{"formula": "Si(100)-(2×1) with the dangling bond of every dimer atom saturated by one Cl", "case": "surface Cl atom (bonded to Si; 1.1 Å below the adsorbate-free surface's top heavy atom) beside intact adsorbed 1,3-dimethylimidazol-2-ylidene, coverage 0.85 per nm²", "xc": "PBEsol ΔSCF on r2SCAN+rVV10 geometries", "remark": "a bond of the surface opens", "Cl 2p3/2 core-level binding energy (CLBE, from the surface's pre-adsorption vacuum level, aligned to one measured peak) [eV]": 202.90}
{"formula": "clean, distorted cubic TaN(100) surface", "case": "Cl atom (bonded to Ta of the surface) of reacted SiHCl3 (split into Cl2HSi (on Ta) and Cl (on Ta)), coverage 0.65 per nm²", "xc": "PBEsol ΔSCF on r2SCAN+rVV10 geometries", "remark": "its lab check passed, but had no case like this; the thin slab distorts; the surface is metastable, as it has a lower form; the slab is probably too thin, so it may be 0.4 eV off; other products may be lower", "Cl 2p3/2 core-electron binding energy (CEBE) from E_F on a scale anchored to one measured line [eV]": 198.46}